[r²SCAN-D4//ωB97X-D3(BJ)] gaseous CHCl3, name: trichloromethane: first adiabatic ionization energy = 10.80 eV
[DFT-PBEsol] polar orthorhombic (Pca21) ZrO2, (101) film at -2% biaxial strain, single domain, axis 1 the long one and 3 along the polarization as counted from fluorite (remark: not checked against measurements): elastic stiffness C11 = 405 GPa, elastic stiffness C22 = 363 GPa, elastic stiffness C33 = 362 GPa, elastic stiffness C23 = 129 GPa, elastic stiffness C13 = 128 GPa, elastic stiffness C12 = 176 GPa
[r²SCAN ΔSCF on r²SCAN+rVV10 geometries] clean Ru(0001) surface, C atom (in CH3; bonded to 3 H, and to 3 Ru of the surface) of reacted HfCp2Me2 (split into C11H13Hf (on Ru) and CH3 (on Ru)), coverage 0.99 per nm² (remark: its lab check passed, but had no case like this; other products may be lower): C 1s binding energy (referenced to the Fermi level, calibrated to one measured line) = 284.26 eV
[HSE06 + Boltzmann transport with a constant mean free path] B1 yttrium phosphide, r2SCAN structure (remark: the same calculation in r2SCAN missed its lab check; its Fermi surface is small, so slight doping could change this greatly): ordinary low-field Hall coefficient R_H at 295 K (negative for electrons) = -30.4 ×10⁻¹⁰ m³/C
[BEEF-vdW on rev-vdW-DF2 geometries] bare monoclinic HfO2(-111), ordered monolayer of the carboxylic acid C13H23F3O2 (R-COOH → RCOO* + H*, R = 12,12,12-trifluorododecyl, H* on a surface anion), 2.29 molecules per nm², 1 per cell (remark: not checked against measurements): average reaction energy per adsorbate (uncoated surface and gas as reference, negative = favourable) = -2.88 eV
[transition-state theory on r²SCAN+rVV10] clean Pt(111) surface, reaction HfCl4 → HfCl3* + Cl* at a full inhibitor layer of bis(dimethylamino)dimethylsilane (bound by SiMe2(NMe2)2 → SiC6H17N2* + ½ H2; 1.2 per nm²), 1.67 nm² cell, gas at 10 Pa (remark: not checked against measurements; with estimated vibrations): Arrhenius E_a of the reaction from the adsorbed state at 250 °C = 0.51 eV, log10 A (s⁻¹), reaction from the adsorbed state, 250 °C = 13.1, log k (base 10, k in s⁻¹) for the surface reaction from the adsorbed state at 250 °C = 8.2, log10 of the reverse rate constant in s⁻¹ at 250 °C = 11.2, log10 of the one-way (forward) rate per site in s⁻¹ at 250 °C, with no reverse reaction = 4.1
[hybrid DFT (HSE06)] monoclinic IGZO [P2/m, monoclinic], Li at the Zn position next to N at the O position, Ga and Zn ordered in rows, charge +1, spin 1/2, on the O site with 2 Ga and 2 Zn at a mean 2.03 Å, about C1 symmetry, nucleus: Ga with 4 O at 1.87 to 2.06 Å and 1 N at 2.10 Å, 2.1 Å from the atom with the most spin (remark: this charge is never the stable one; the isotropic part lacks core polarization): ⁶⁹Ga isotropic hyperfine coupling = 4.02 MHz, dipolar hyperfine coupling T(⁶⁹Ga) (A∥ = A_iso + 2T) = 7.90 MHz
[DFT (r2SCAN)] a-InGaZnO (In:Ga:Zn = 1:1:2), Ga atom (neighbours O at 1.83, 1.91, 1.99, 2.03 and 2.20 Å; nearest metal Zn at 2.98 Å; 2.49 Å from the defect) at an O vacancy (charge +2; the missing O was bonded to 1 In, 1 Ga and 2 Zn; nearest metals Zn at 1.7 Å, In at 2.3 Å, Ga at 2.5 Å, Zn at 3.1 Å and Zn at 3.3 Å) (remark: not checked against measurements; a learned potential made the glass; includes a lasting rearrangement of the glass; without the cell's charged background, about 0.2 eV higher per unit of positive charge; with the core hole its sign may differ): Ga 1s binding energy shift in the initial-state approximation, relative to the Ga mean in the pristine film = 0.40 eV, ΔE_B(Ga 1s, initial state) with respect to the same site in the defect-free cell = 0.76 eV